First-principles data

defect chalcopyrite ZnGa2S4, temperature: 300, doping: 19 by r2SCAN's bands with HSE06's correction to the gap (without spin-orbit coupling) -> calculated E_CBM − E_VBM of the bands used (negative for an overlap) 3.50 eV
K2AuBi intermetallic (Cmcm), temperature: 600, doping: 19 by r2SCAN's bands with HSE06's correction to the gap (without spin-orbit coupling) -> calculated E_CBM − E_VBM of the bands used (negative for an overlap) 1.45 eV
ZnInGaS4 (zinc indium gallium sulfide) (I-4), temperature: 300, doping: 19 by r2SCAN's bands with HSE06's correction to the gap (without spin-orbit coupling) -> calculated E_CBM − E_VBM of the bands used (negative for an overlap) 3.06 eV
LiPN2 (I-42d), temperature: 300, doping: 19 by r2SCAN's bands with HSE06's correction to the gap (without spin-orbit coupling) -> calculated E_CBM − E_VBM of the bands used (negative for an overlap) 5.14 eV
KNa2Cu3Sb2 (potassium sodium copper antimonide) (R-3m), temperature: 300, doping: 20 by r2SCAN's bands with HSE06's correction to the gap (without spin-orbit coupling) -> calculated E_CBM − E_VBM of the bands used (negative for an overlap) 1.17 eV
KBaP (F-43m), temperature: 300, doping: 20 by r2SCAN's bands with HSE06's correction to the gap (without spin-orbit coupling) -> calculated E_CBM − E_VBM of the bands used (negative for an overlap) 1.80 eV